## monoclinic HfO2, phosphorus at the hafnium position (PHf), charge 0, spin 1/2, about C1 symmetry, nucleus: O with 3 Hf at 2.06 to 2.16 Å, 2.76 Å from the atom with the most spin
r2SCAN on HSE06 geometries results
remark: this charge is never the stable one
e²qQ/h for ¹⁷O: -0.99 MHz
net spin within the atom's Voronoi cell: 0.030 electrons

## low quartz (SiO2), chromium at the silicon position (CrSi), charge -1, spin 3/2, about C2 symmetry, nucleus: O with 1 Si at 1.57 Å and 1 Cr at 1.85 Å, 1.85 Å from the atom with the most spin, mean of 2 alike
r2SCAN on HSE06 geometries results
e²qQ/h for ¹⁷O: -2.70 MHz
net spin within the atom's Voronoi cell: 0.064 electrons